{"formula": "tetragonal NiIr₃", "sg": "P4/mmm, tetragonal", "xc": "r2SCAN-L", "density of states within about 0.2 eV of the Fermi level [states/eV per atom]": 1.056, "mean Fermi velocity [10⁵ m/s]": 4.280}
{"formula": "full-Heusler GaCo₂Fe", "case": "substitutional Ir impurity at the Co site, substituted fraction x = 1/16", "xc": "PBEsol+DMFT", "largest lasting moment of a d shell in the paramagnet [μB]": 2.617, "largest instantaneous moment of a d shell [μB]": 2.813}
{"formula": "Al₈Cu", "case": "thin (100)-oriented layer, ~8 Å thick ({110} of the parent cubic lattice), outermost Al replaced by Ga", "xc": "HSE06", "calculated band gap [eV]": 0.00}
{"formula": "monoclinic FeMnV₆Zr", "sg": "Cm, monoclinic", "xc": "MS-B86bl", "remark": "doubtful: it includes the strain energy of another functional's geometry", "energy of mixing from ZrV6Mn2 and ZrV6Fe2 in the C2/m structure [meV/atom]": -1.001}
{"formula": "tetragonal TlCd₂AgS₄", "sg": "I4̄2m, tetragonal", "case": "substitutional Te impurity at the S site, substituted fraction x = 1/16", "xc": "WC", "calculated widest gap near the Fermi level [eV]": 0.370, "calculated gap between filled and empty levels [eV]": 0.096}
{"formula": "tetragonal Hg₄Cd₂Mg₂Te₇Se", "sg": "I4mm, tetragonal", "xc": "PET-OMat-S (machine-learned potential)", "volume [Å³ per atom]": 28.1}
{"formula": "CaMg11Pd", "sg": "C2/m", "case": "Cd substituting for Mg (next to 10 Mg), 9.09% Cd", "xc": "LDA (VWN)", "density of states within about 0.4 eV of the Fermi level [states/eV per atom]": 0.470}
{"formula": "tetragonal Y₄SiAs₂Se", "sg": "I4̄m2, tetragonal", "xc": "LDA", "density of states within about 0.4 eV of the Fermi level [states/eV per atom]": 0.192}
{"formula": "hexagonal GaInPd₂Ti₂", "sg": "P6̄m2, hexagonal", "case": "neutral In vacancy, pure-element reservoirs, 36-atom supercell", "xc": "PET-OMat-S (machine-learned potential)", "formation energy [eV]": 1.17}
{"formula": "Hg2Zn2STe3", "sg": "Cm", "case": "(010) surface, 10.8 Å film", "xc": "HSE06", "calculated smallest direct gap [eV]": 1.660}
{"formula": "tetragonal Mg₄Ca₃Sr", "sg": "P4/mmm, tetragonal", "case": "neutral antisite Sr on the Mg sublattice, pure-element reservoirs, 32-atom supercell", "xc": "r²SCAN", "formation energy [eV]": 0.65}
{"formula": "monoclinic Sc₄BBrCl₄", "sg": "C2/m, monoclinic", "case": "neutral native B interstitial, supercell size: 30 atoms", "xc": "HSE06", "density of states within about 0.4 eV of the Fermi level [states/eV per atom]": 0.209}